Simulation summary

crystal & functional & result \\
\hline
α2-Ti3Al(0001) grown on tetragonal Ba2TiSi2O8(100) & r²SCAN+rVV10 & shortest nearest-neighbour distance across the interface 2.03 Å; interface dipole (ID) 1.44 eV \\
tetragonal Sr2ZnN2(001) grown on pyrochlore Ca2Ta2O7(100) & r²SCAN+rVV10 & shortest nearest-neighbour distance across the interface 1.84 Å; interface dipole (ID) -1.67 eV \\
L21 Co2FeAl(111) grown on hexagonal NiSb(0001) & r²SCAN+rVV10 & shortest nearest-neighbour distance across the interface 2.41 Å; V_CPD -0.56 eV \\
cubic Fe(111) grown on monoclinic V2O5(001) & r²SCAN+rVV10 & shortest nearest-neighbour distance across the interface 1.87 Å; interface dipole (ID) -3.35 eV \\